Simulation summary

According to r2SCAN, Rh (fcc) sigma-9 (114)[1-10] symmetric tilt boundary containing Mo (replacing the least crowded rhodium atom, one solute atom for every 1.23 nm²) (remark: this method missed its lab check) has a segregation energy from a substitutional site in bulk Rh (negative if bound) of -0.07 eV.
According to PBEsol, Cu at the coherent interface of Rh(111) with Ru(0001) (one solute atom per 0.75 nm², matched at 1:1 surface cells, rotated by 0°, Ru strained by -0.6% and -0.6%) (remark: not checked against measurements; an idealized interface, with no sites tried inside the Ru) has a segregation energy from a substitutional site in bulk Rh (negative if bound) (most stable site) of -0.07 eV.
At the RPBE level, interfacial Zr in the Rh(111)/N-TiN(111) coincidence interface (N-terminated TiN) (1 solute per 1.00 nm², 16:13 surface unit cell match, twist angle 13.9°, TiN strain -0.4% and -0.4%) (remark: not checked against measurements; an idealized interface, with no sites tried inside the TiN) shows a segregation energy from a substitutional site in bulk Rh (negative if bound) (most stable site) of -1.54 eV.